When CH₃CH(CH₃)CH₃ on Ru(101̄1) is calculated with rev-vdW-DF2, the intramolecular C–C bond length of the adsorbed species is 1.52 Å. When Ni(tmeda)Cl adsorbed on Ni-terminated δ-Ni2Si(100) (axes b < a < c) (tmeda: tetramethylethylenediamine) is calculated with rev-vdW-DF2 (remark: some starts fell apart, so it may be short-lived), the intramolecular C–C bond length of the adsorbed species is 1.52 Å and the length of the Ni–Cl bond in the adsorbed state is 2.33 Å. When Al(Me-amd)(CH3)2 adsorbed on Rh(111) (Me-amd: N,N'-dimethylacetamidinate) is calculated with rev-vdW-DF2 (remark: some starts fell apart, so it may be short-lived), the intramolecular C–C bond length of the adsorbed species is 1.50 Å. When Co(tmeda)Cl2 adsorbed on Al/Co-terminated CoAl(110) (tmeda: tetramethylethylenediamine) is calculated with rev-vdW-DF2 (remark: some starts fell apart, so it may be short-lived), the intramolecular C–C bond length of the adsorbed species is 1.51 Å and the d_max(Co-Cl) within the adsorbate is 2.38 Å. When CH₃CH₂CH₂CH₃ on Mo(110) is calculated with rev-vdW-DF2, the intramolecular C–C bond length of the adsorbed species is 1.52 Å. We ran rev-vdW-DF2 on Ni(tmeda)Cl adsorbed on Ni/Si-terminated NiSi(111) (tmeda: tetramethylethylenediamine) and found that its intramolecular C–C bond length of the adsorbed species is 1.52 Å and its length of the Ni–Cl bond in the adsorbed state is 2.38 Å. We ran rev-vdW-DF2 on surface-bound Ni(CH₃N(CH₃)CH₂CHN(CH₃)CH₃) on the aluminum/nickel-terminated (110) facet of NiAl and found that its intramolecular C–C bond length of the adsorbed species is 1.51 Å. When Sc(Me-amd) adsorbed on Sc/Si-terminated ScSi(010) (axes c < a < b) (Me-amd: N,N'-dimethylacetamidinate) is calculated with rev-vdW-DF2 (remark: the program warned about an electronic state), the intramolecular C–C bond length of the adsorbed species is 1.50 Å. When Al(N(CH3)2)2(Me-amd) adsorbed on Al-terminated θ-CuAl2(001) (Me-amd: N,N'-dimethylacetamidinate) is calculated with rev-vdW-DF2, the intramolecular C–C bond length of the adsorbed species is 1.53 Å. We ran rev-vdW-DF2 on CH₃CH₂CH₃ adsorbed on C49 TiSi₂(021) with Si termination (a < c < b setting) and found that its intramolecular C–C bond length of the adsorbed species is 1.53 Å. When Co(tmeda)(C2H5)Cl adsorbed on Co(0001) (tmeda: tetramethylethylenediamine) is calculated with rev-vdW-DF2 (remark: some starts fell apart, so it may be short-lived), the intramolecular C–C bond length of the adsorbed species is 1.53 Å, the length of the Co–N bond in the adsorbed state is 2.24 Å, the d_max(C-N) within the adsorbate is 1.49 Å and the length of the Co–Cl bond in the adsorbed state is 2.44 Å. When CH₃CH₂CH₃ adsorbed on the Si-terminated (112) surface of tetragonal MoSi₂ is calculated with rev-vdW-DF2, the intramolecular C–C bond length of the adsorbed species is 1.53 Å. When Sc(C2H5)I2 adsorbed on Al/Sc-terminated Al3Sc(111) is calculated with rev-vdW-DF2, the intramolecular C–C bond length of the adsorbed species is 1.53 Å and the d_max(Sc-I) within the adsorbate is 2.94 Å. We ran rev-vdW-DF2 on CH₃CH₂CH₂CH₃ on Ir(111) and found that its intramolecular C–C bond length of the adsorbed species is 1.52 Å. We ran rev-vdW-DF2 on CH₃CNCH₂ adsorbed on the Al/Rh-terminated RhAl(110) surface and found that its intramolecular C–C bond length of the adsorbed species is 1.50 Å. We ran rev-vdW-DF2 on CH3CH(CH3)CH3 adsorbed on Ru/Si-terminated CsCl-type RuSi(110) and found that its intramolecular C–C bond length of the adsorbed species is 1.52 Å and its length of the C–H bond in the adsorbed state is 1.14 Å.